Calculated properties

Formula & Case & Method & Remark & Quadrupole coupling C_Q of ⁶⁷Zn [MHz] \\
\hline
amorphous InGaZnO4 of low density (5.53 g/cm³) & Zn atom (bonded to 4 O; 2.81 Å from the defect) at interstitial H (charge +1; as a hydroxyl; nearest metals Zn at 2.3 Å, Ga at 2.5 Å, In at 2.6 Å, Zn at 2.8 Å and In at 2.9 Å) & LAK on r2SCAN geometries & such values missed their lab check; a learned potential made the glass & -11.7 \\